Within DFT-r2SCAN, SrTiO₃ in the cubic Pm-3m structure with 12.5% of the Ti atoms replaced by Si (2.1×10²¹ cm⁻³) (periodic neutral impurities, r2SCAN lattice of the undoped host, spin-orbit coupling neglected) (remark: not checked against measurements) is found to have a dopant scattering potential for electrons (rms matrix element times cell volume, between states 0.80 Å⁻¹ apart and 0.09 eV from the band edge) of 48 eV Å³.
A Mo atom occupying an In lattice site in bixbyite diindium trioxide (charge state +2, total spin 1/2, In site with CN = 6 (avg. In–O 2.19 Å), point group ≈ C2) was studied in DD-PBE0 on HSE06 geometries, where its net spin on all the In atoms equals 0.03 electrons, its net spin on all the Mo atoms equals 0.81 electrons and its net spin on all the O atoms equals 0.16 electrons.